optB88-vdW//rev-vdW-DF2 gives Al(C2H5)2Cp adsorbed on Al/Ru-terminated RuAl(110) (remark: the same calculation in rev-vdW-DF2 missed its lab check on binding energies; an adsorbate's ring lies on the surface, and has nearly left its metal) a harmonic free energy of adsorption at 10 Pa (200 °C) of -1.42 eV, a harmonic free energy of adsorption at 10 Pa (300 °C) of -1.08 eV and a harmonic free energy of adsorption at 10 Pa (400 °C) of -0.73 eV.

optB88-vdW//rev-vdW-DF2 gives SiCl3I on a NiSi(010) surface terminated by both Ni and Si atoms (indexed with b < a < c) (remark: the same calculation in rev-vdW-DF2 missed its lab check on binding energies) a harmonic free energy of adsorption at 10 Pa (200 °C) of 0.57 eV, a harmonic free energy of adsorption at 10 Pa (300 °C) of 0.82 eV and a harmonic free energy of adsorption at 10 Pa (400 °C) of 1.07 eV.

RPBE//rev-vdW-DF2 gives AlClF2(ads) on Ni2Al3(10-11) with Al termination (remark: the same calculation in rev-vdW-DF2 missed its lab check on binding energies) a harmonic free energy of adsorption at 10 Pa (200 °C) of -0.70 eV, a harmonic free energy of adsorption at 10 Pa (300 °C) of -0.44 eV and a harmonic free energy of adsorption at 10 Pa (400 °C) of -0.18 eV.

r²SCAN+rVV10//rev-vdW-DF2 gives CH4 adsorbed on Rh(100) (remark: the same calculation in rev-vdW-DF2 missed its lab check on binding energies) a harmonic free energy of adsorption at 10 Pa (200 °C) of 0.56 eV, a harmonic free energy of adsorption at 10 Pa (300 °C) of 0.71 eV and a harmonic free energy of adsorption at 10 Pa (400 °C) of 0.86 eV.